According to r²SCAN, Ir2RhCaB2 [Cmmm] has a spectral position of the reflectivity minimum of 720 nm and a reflectance at the local minimum of the reflection spectrum of 42 %.
At the r²SCAN level, SnCo3Zr2 [P6_3/mmc] shows a spectral position of the reflectivity minimum of 620 nm and a reflectance at the local minimum of the reflection spectrum of 53 %.